At the r2SCAN+rVV10 level, a free-standing wurtzite (P6_3mc) GaN(0001) slab with 6 cation layers (2×2 supercell, 1 Cl⁻ adsorbed on the positive surface and as many H⁺ on the negative surface per 35 Å² cell) (remark: not checked against measurements; unsure, as the film's gap is nearly or fully closed in r2SCAN+rVV10; only metastable; rough) shows a triplet–singlet energy difference (positive when the singlet is lower) of -0.5 eV.